At the r2SCAN level, the lithium molybdenum sulfide LiMo3S6 (P-3m1) shows an average DOS within approximately ±0.2 eV of the Fermi level of 0.531 states/eV per atom.